r²SCAN+rVV10 run on otherwise H-covered Si(110), band of the bend of H bonded to two Si (one mode per cell) at the reacting site after the step SiH2CH3* → SiH* + CH4(g) (at two bonded surface atoms (Si-SiH2CH3 and Si-H)), 1.3 nm² cell (remark: not checked against measurements; this method's intensities are noisy on Si and Ge, and weak ones by twofold or more; the product may have lower forms) finished: out-of-plane IR intensity per cell = 1.9 km/mol